Calculated properties

Q: What does DFT (PBE) give for dolomite-type SrB2SnO6 (+1% biaxial strain in the (0001) plane)?
A: The energy relative to the unstrained cell is 1.549 meV/atom and the mean in-plane stress, positive in tension is 2.213 GPa.

Q: What does PET-OMat-S+D3(BJ) (machine-learned potential) give for Ge3Si3N8 [C2] (-1.2% uniaxial strain along [001])?
A: The energy relative to the unstrained cell is 1.025 meV/atom and the uniaxial stress, positive in tension is -2.539 GPa.

Task: estimate the PBE+D3(BJ) result for 1T-tin diselenide (+2% uniaxial strain along [1-100], other dimensions held).
Answer: energy relative to the unstrained cell 3.130 meV/atom and uniaxial stress, positive in tension 1.942 GPa

Task: estimate the r2SCAN meta-GGA result for WGeSi [Amm2] (+2% uniaxial strain along [010], other dimensions held).
Answer: energy relative to the unstrained cell 7.241 meV/atom and uniaxial stress, positive in tension 8.238 GPa

Task: estimate the DFT (PBEsol) result for In3GaS6 [R3] (+3% biaxial strain in the (0001) plane, other dimensions held).
Answer: energy relative to the unstrained cell 21.46 meV/atom and mean in-plane stress, positive in tension 5.390 GPa

Q: What does PBE+D3(BJ) give for hexagonal indium monotelluride [P63/mmc, No. 194] (+1.6% uniaxial strain along [11-20], other dimensions held)?
A: The energy relative to the unstrained cell is 1.394 meV/atom and the uniaxial stress, positive in tension is 0.777 GPa.

Task: estimate the MACE-MPA-0 (machine-learned potential) result for IrCo [R-3m] (+2.4% uniaxial strain along [0001]).
Answer: energy relative to the unstrained cell 9.003 meV/atom and uniaxial stress, positive in tension 9.029 GPa

Task: estimate the optB88-vdW result for rhombohedral LiAgCl2 [R-3m, No. 166] (+1.6% uniaxial strain along [1-100]).
Answer: energy relative to the unstrained cell 0.438 meV/atom and uniaxial stress, positive in tension 0.441 GPa